Computed values

r2SCAN+U gives RbNa2CrO4 (I-42m) a m_h* (ab plane) of 5.4 m_0.
r2SCAN+rVV10 gives Ag3NbBr2Cl6 (C2/m) a hole eff. mass (9° from bc-plane normal) of 0.52 m_0, a hole eff. mass (b direction) of 1.4 m_0 and an effective hole mass along a direction tilted 9° from the c axis of 2.8 m_0.
r2SCAN gives Ag2PHSe4 (P1) a hole effective mass along a direction 21° from [111] of 0.69 m_0, a hole effective mass along a direction 12° from [10−1] of 1.0 m_0 and a hole effective mass along a direction 9° from [1−11] of 4.0 m_0.
r2SCAN predicts that bismuth dioxide (Pnna) has a hole effective mass along [100] of 3.5 m_0, a hole eff. mass (b direction) of 9.1 m_0 and a m_h* (∥ c) of 10 m_0.